Relaxed structures from a DFT study of cleavage through a sheet of interstitial H in the (10-10) plane of Si3N4 (P63/m); β-Si3N4-type structure, 4.53 H per nm² or 1 per primitive cell of the plane, neutral cell, cut between atomic planes 1.24 Å apart, with Si outermost on both sides

They can include metastable forms, forms that only their symmetry keeps from distorting, and reference structures, such as a clean host or a free molecule. Many lattices were held, and may come from another functional. Learned potentials proposed many of the starting structures, and made any amorphous part.

A slab (1 H, 16 N and 12 Si atoms), relaxed in r2SCAN with the first 8 atoms held:
29
Lattice="2.9044 0 0 0 7.6034 0 0 0 24.4" pbc="T T F"
N 0.726 5.176 10.893
N 2.178 0 11.119
N 2.178 2.784 11.099
Si 0.726 3.592 11.597
Si 2.178 0.21 12.835
N 0.726 1.018 13.333
N 0.726 3.802 13.314
N 2.178 6.229 13.539
N 0.728 6.499 6.541
N 2.18 1.342 6.907
Si 2.18 7.267 6.942
Si 0.728 2.114 7.558
N 0.73 3.724 7.554
Si 0.728 5.273 7.859
N 2.18 6.05 8.637
N 0.727 1.386 9.174
Si 2.179 1.387 10.091
Si 2.179 6.021 10.441
Si 0.725 5.396 13.996
Si 0.729 2.419 14.352
N 2.182 2.378 15.301
N 0.717 5.235 15.72
Si 2.171 5.17 16.676
Si 2.177 2.175 17.024
N 0.725 1.33 17.478
N 2.182 3.762 17.645
N 2.169 6.53 17.762
Si 0.718 7.382 18.259
H 1.979 3.892 18.625

A slab (1 H, 16 N and 12 Si atoms), relaxed in r2SCAN with the first 8 atoms held:
29
Lattice="2.9044 0 0 0 7.6034 0 0 0 24.4" pbc="T T F"
N 0.726 5.176 10.893
N 2.178 0 11.119
N 2.178 2.784 11.099
Si 0.726 3.592 11.597
Si 2.178 0.21 12.835
N 0.726 1.018 13.333
N 0.726 3.802 13.314
N 2.178 6.229 13.539
N 0.726 6.498 6.542
N 2.178 1.342 6.907
Si 2.178 7.267 6.943
Si 0.726 2.113 7.558
N 0.727 3.724 7.554
Si 0.726 5.272 7.859
N 2.178 6.049 8.637
N 0.726 1.386 9.175
Si 2.178 1.387 10.092
Si 2.178 6.021 10.441
Si 0.727 5.396 13.995
Si 0.724 2.419 14.352
N 2.175 2.378 15.302
N 0.73 5.236 15.719
Si 2.182 5.17 16.675
Si 2.178 2.175 17.026
N 0.726 1.329 17.479
N 2.175 3.761 17.642
N 2.182 6.529 17.762
Si 0.729 7.381 18.259
H 2.29 3.894 18.636

A slab (1 H, 16 N and 12 Si atoms), relaxed in r2SCAN with the first 8 atoms held:
29
Lattice="2.9044 0 0 0 7.6034 0 0 0 24.4" pbc="T T F"
N 0.726 5.176 10.893
N 2.178 0 11.119
N 2.178 2.784 11.099
Si 0.726 3.592 11.597
Si 2.178 0.21 12.835
N 0.726 1.018 13.333
N 0.726 3.802 13.314
N 2.178 6.229 13.539
N 0.726 6.499 6.545
N 2.178 1.345 6.905
Si 2.178 7.268 6.94
N 0.726 3.727 7.539
Si 0.726 2.1 7.568
Si 0.726 5.286 7.875
N 2.178 6.042 8.641
N 0.726 1.387 9.173
Si 2.178 1.387 10.105
Si 2.178 6.021 10.468
Si 0.726 5.396 14.015
Si 0.726 2.416 14.373
N 2.178 2.37 15.299
N 0.726 5.289 15.731
Si 2.178 5.269 16.707
Si 2.178 2.286 17.062
N 0.726 1.465 17.521
N 2.178 3.878 17.696
N 2.178 6.69 17.681
Si 0.726 7.475 18.204
H 0.726 7.579 19.675

A slab (1 H, 16 N and 12 Si atoms), relaxed in r2SCAN with the first 8 atoms held:
29
Lattice="2.9044 0 0 0 7.6034 0 0 0 24.4" pbc="T T F"
N 0.726 5.176 10.893
N 2.178 0 11.119
N 2.178 2.784 11.099
Si 0.726 3.592 11.597
Si 2.178 0.21 12.835
N 0.726 1.018 13.333
N 0.726 3.802 13.314
N 2.178 6.229 13.539
N 0.726 6.503 6.547
N 2.178 1.349 6.905
Si 2.178 7.272 6.943
N 0.726 3.73 7.542
Si 0.726 2.104 7.568
Si 0.726 5.289 7.875
N 2.178 6.046 8.642
N 0.726 1.389 9.174
Si 2.178 1.387 10.105
Si 2.178 6.022 10.468
Si 0.726 5.408 14.008
Si 0.726 2.41 14.38
N 2.178 2.312 15.313
N 0.726 5.439 15.726
Si 2.178 5.843 16.614
Si 2.178 1.609 16.957
N 2.178 7.507 16.971
N 0.726 2.259 17.669
N 2.178 4.71 17.942
Si 0.726 3.862 18.401
H 0.726 3.679 19.864

A slab (1 H, 16 N and 12 Si atoms, net moment 1 μB), relaxed in r2SCAN with the first 8 atoms held:
29
Lattice="2.9044 0 0 0 7.6034 0 0 0 24.4" pbc="T T F"
N 0.726 5.176 10.893
N 2.178 0 11.119
N 2.178 2.784 11.099
Si 0.726 3.592 11.597
Si 2.178 0.21 12.835
N 0.726 1.018 13.333
N 0.726 3.802 13.314
N 2.178 6.229 13.539
N 0.726 6.502 6.545
N 2.178 1.348 6.904
Si 2.178 7.272 6.94
N 0.726 3.729 7.544
Si 0.726 2.105 7.566
Si 0.726 5.287 7.872
N 2.178 6.045 8.641
N 0.726 1.388 9.173
Si 2.178 1.387 10.103
Si 2.178 6.021 10.463
Si 0.726 5.394 14.014
Si 0.726 2.415 14.367
N 2.178 2.373 15.29
N 0.726 5.305 15.74
Si 2.178 5.296 16.711
Si 2.178 2.309 17.048
N 0.726 1.498 17.516
N 2.178 3.894 17.678
N 2.178 6.72 17.684
Si 0.726 7.507 18.207
H 0.726 0.016 19.676

A slab (1 H, 16 N and 12 Si atoms, net moment 1 μB), relaxed in r2SCAN with the first 8 atoms held:
29
Lattice="2.9044 0 0 0 7.6034 0 0 0 24.4" pbc="T T F"
N 0.726 5.176 10.893
N 2.178 0 11.119
N 2.178 2.784 11.099
Si 0.726 3.592 11.597
Si 2.178 0.21 12.835
N 0.726 1.018 13.333
N 0.726 3.802 13.314
N 2.178 6.229 13.539
N 0.726 6.502 6.546
N 2.178 1.348 6.905
Si 2.178 7.271 6.943
N 0.726 3.729 7.543
Si 0.726 2.105 7.567
Si 0.726 5.287 7.874
N 2.178 6.046 8.642
N 0.726 1.388 9.174
Si 2.178 1.387 10.104
Si 2.178 6.022 10.465
Si 0.726 5.409 14.004
Si 0.726 2.409 14.378
N 2.178 2.31 15.313
N 0.726 5.443 15.726
Si 2.178 5.844 16.611
Si 2.178 1.603 16.952
N 2.178 7.503 16.966
N 0.726 2.251 17.666
N 2.178 4.702 17.936
Si 0.726 3.854 18.397
H 0.726 3.674 19.861

A periodic cell of the crystal with a sheet of the guest (1 H, 16 N and 12 Si atoms), relaxed in r2SCAN with its height free:
29
Lattice="2.9044 0 0 0 7.6034 0 0 0 13.1955" pbc="T T T"
Si 2.22 4.074 0.533
N 0.768 0.093 1.034
N 0.768 4.928 0.976
Si 0.768 1.693 1.728
N 2.22 2.802 1.845
Si 0.768 6.281 2.063
H 2.22 3.303 2.792
N 2.22 6.192 3.014
N 0.768 1.302 3.465
Si 2.22 1.287 4.411
Si 2.22 5.959 4.74
N 0.768 5.106 5.165
N 2.22 2.717 5.412
N 2.22 7.528 5.46
Si 0.768 3.534 5.906
Si 2.22 0.16 7.17
N 0.768 3.768 7.618
N 0.768 0.975 7.662
N 2.22 6.181 7.864
Si 0.768 5.351 8.315
Si 0.768 2.393 8.665
N 2.22 2.4 9.608
N 0.768 5.203 10.044
Si 2.22 5.183 10.996
Si 2.22 2.195 11.33
N 0.768 1.338 11.719
N 2.22 3.782 12.028
N 2.22 6.58 12.03
Si 0.768 7.407 12.505

A periodic cell of the crystal with a sheet of the guest (1 H, 16 N and 12 Si atoms, net moment 1 μB), relaxed in r2SCAN with its height free:
29
Lattice="2.9044 0 0 0 7.6034 0 0 0 13.1658" pbc="T T T"
Si 2.22 4.101 0.546
N 0.768 0.095 1.031
N 0.768 4.952 0.98
Si 0.768 1.724 1.69
N 2.22 2.82 1.84
Si 0.768 6.305 2.067
H 2.22 3.305 2.761
N 2.22 6.196 3.013
N 0.768 1.303 3.441
Si 2.22 1.285 4.385
Si 2.22 5.964 4.736
N 0.768 5.109 5.154
N 2.22 2.723 5.382
N 2.22 7.533 5.449
Si 0.768 3.533 5.886
Si 2.22 0.16 7.157
N 0.768 0.975 7.648
N 0.768 3.765 7.598
N 2.22 6.18 7.857
Si 0.768 5.345 8.303
Si 0.768 2.394 8.648
N 2.22 2.399 9.589
N 0.768 5.175 10.031
Si 2.22 5.158 10.983
Si 2.22 2.179 11.307
N 0.768 1.322 11.687
N 2.22 3.758 12.025
N 2.22 6.564 12.003
Si 0.768 7.393 12.48

A periodic cell of the crystal with a sheet of the guest (1 H, 16 N and 12 Si atoms, net moment 1 μB), relaxed in r2SCAN with its height free:
29
Lattice="2.9044 0 0 0 7.6034 0 0 0 13.1878" pbc="T T T"
Si 2.155 4.011 0.618
N 0.703 4.819 1.114
N 0.703 7.602 1.094
N 2.155 2.428 1.324
Si 0.703 1.59 1.771
Si 0.703 6.221 2.135
N 2.155 6.191 3.084
N 0.702 1.409 3.496
Si 2.155 1.382 4.445
Si 2.155 6.009 4.808
N 0.703 5.174 5.262
N 2.154 2.784 5.467
N 2.155 7.601 5.481
Si 0.702 3.59 5.969
Si 2.155 0.215 7.193
N 0.703 1.038 7.672
N 0.702 3.804 7.687
N 2.155 6.234 7.91
Si 0.703 5.396 8.364
Si 0.703 2.421 8.728
N 2.155 2.39 9.683
H 0.717 0.003 9.883
N 0.702 5.179 10.09
Si 2.154 5.176 11.044
Si 2.155 2.216 11.413
N 0.703 1.391 11.887
N 2.155 3.804 12.089
N 2.155 6.583 12.064
Si 0.703 7.394 12.564

A slab (1 H, 16 N and 12 Si atoms, net moment 1 μB), relaxed in r2SCAN with the first 8 atoms held:
29
Lattice="2.9044 0 0 0 7.6034 0 0 0 24.4" pbc="T T F"
N 0.726 5.176 10.893
N 2.178 0 11.119
N 2.178 2.784 11.099
Si 0.726 3.592 11.597
Si 2.178 0.21 12.835
N 0.726 1.018 13.333
N 0.726 3.802 13.314
N 2.178 6.229 13.539
N 0.725 6.5 6.541
N 2.177 1.344 6.906
Si 2.177 7.27 6.938
Si 0.725 2.116 7.557
N 0.725 3.726 7.556
Si 0.725 5.274 7.859
N 2.177 6.05 8.638
N 0.726 1.387 9.174
Si 2.178 1.387 10.09
Si 2.178 6.021 10.44
Si 0.725 5.396 13.991
Si 0.73 2.419 14.354
N 2.184 2.378 15.307
N 0.72 5.238 15.714
Si 2.174 5.178 16.667
Si 2.18 2.188 17.033
N 0.728 1.356 17.503
N 2.186 3.779 17.646
N 2.173 6.551 17.734
Si 0.721 7.375 18.22
H 1.98 3.913 18.625
